Compound  Symmetry  Method  Remark  ⟨d⟩ from the Ba site to its 3 NNs [Å]
BaPbCdO$_{2}$Cl$_{2}$  Cm  r²SCAN  doubtful: two programs disagree under PBEsol  2.591